According to r²SCAN+U, monoclinic CoTiV4O12 [C2, monoclinic] has a closest V–O contact distance of 1.68 Å, a closest Ti–O contact distance of 1.89 Å and a closest Co–O contact distance of 2.08 Å.
At the r²SCAN level, tetragonal RuAg2Zn5 [I4/mmm, tetragonal] shows a bare plasma frequency ωpl of 4.71 eV, a root mean square (RMS) electron velocity on the Fermi surface of 6.09 ×10⁵ m/s, a figure of merit ρ0λ of 15.1 ×10⁻¹⁶ Ω m², a smallest principal plasma frequency of 4.07 eV, a largest intraband plasma frequency of 5.00 eV and a ρλ product along the best axis of 13.7 ×10⁻¹⁶ Ω m².
At the HSE level, orthorhombic strontium molybdenum trioxide [Ibam, orthorhombic] shows a largest sphere-integrated Mo moment magnitude of 0.96 Bohr magnetons.
At the r²SCAN level, Ba6AuIn2N [P21/c] shows a net spin moment of 0.20 Bohr magnetons per atom.
At the r²SCAN level, tetragonal CaBi2O6 [P42/mnm, tetragonal] shows a bulk modulus B of 126 GPa.
According to r²SCAN, triclinic Sr4Hf3IrO12 [P-1, triclinic] has a bare plasma frequency ωpl of 0.40 eV, a root mean square (RMS) electron velocity on the Fermi surface of 1.00 ×10⁵ m/s, a figure of merit ρ0λ of 340 ×10⁻¹⁶ Ω m², a smallest principal plasma frequency of 0.29 eV, a largest intraband plasma frequency of 0.47 eV and a ρλ product along the best axis of 252 ×10⁻¹⁶ Ω m².
At the r²SCAN+rVV10 level, monoclinic Rb2Tl2Te2Se [C2/m, monoclinic] shows a principal EFG component Vzz at the Rb site of 4.73 ×10²¹ V/m², a ηQ(Rb) of 0.02, a modulus of the rubidium nuclear quadrupole coupling e²Qq/h of 15.3 MHz, a highest pure quadrupole resonance frequency of rubidium of 7.64 MHz, a principal EFG component Vzz at the Tl site of -16.4 ×10²¹ V/m² and a ηQ(Tl) of 0.92.
According to r²SCAN, monoclinic Mo3Al4Ge2 [C2, monoclinic] has a mean Mo Bader volume of 21.1 Å³, a mean Al Bader volume of 8.9 Å³ and a mean Ge Bader volume of 18.2 Å³.
According to r²SCAN, tetragonal Mo2MnFe5B2 [P4/mbm, tetragonal] has a formation enthalpy of -0.03 eV atom⁻¹.
At the HSE level, tetragonal LaNiRhAs2 [P4/nmm, tetragonal] shows a calculated band gap Eg of 0.00 eV.
According to r²SCAN, orthorhombic La2Al2Ge [Cmcm, orthorhombic] has a N_5d(EF) of La in states/(eV·La atom) of 0.63, a N_4f(EF) of La in states/(eV·La atom) of 0.053, a N_3p(EF) of Al in states/(eV·Al atom) of 0.22, a N_4s(EF) of Ge in states/(eV·Ge atom) of 0.005 and a N_4p(EF) of Ge in states/(eV·Ge atom) of 0.093.
At the r²SCAN+U level, triclinic CsCeSn2Cl8 [P-1, triclinic] shows a closest Sn–Cl contact distance of 2.49 Å, a closest Ce–Cl contact distance of 2.73 Å and a closest Cs–Cl contact distance of 3.40 Å.
According to r²SCAN+U, monoclinic LiVF4 [P2/c, monoclinic] has a saturation magnetization of 0.36 T.
According to r²SCAN, Ba2IrAu [P21/m] has a bare plasma frequency ωpl of 2.49 eV, a root mean square (RMS) electron velocity on the Fermi surface of 3.23 ×10⁵ m/s, a figure of merit ρ0λ of 27.9 ×10⁻¹⁶ Ω m², a smallest principal plasma frequency of 2.11 eV, a largest intraband plasma frequency of 2.99 eV and a ρλ product along the best axis of 21.1 ×10⁻¹⁶ Ω m².
According to r²SCAN, PrInO3 [Pnma] has a valence-band separation Ev1 − Ev2 of 0.00 eV.
At the r²SCAN+rVV10 level, PBr5 [Pbcm] shows a m*h,∥c of 2.5 mₑ, an effective mass of holes in the b direction of 3.0 mₑ and an a-axis hole effective mass of 3.8 mₑ.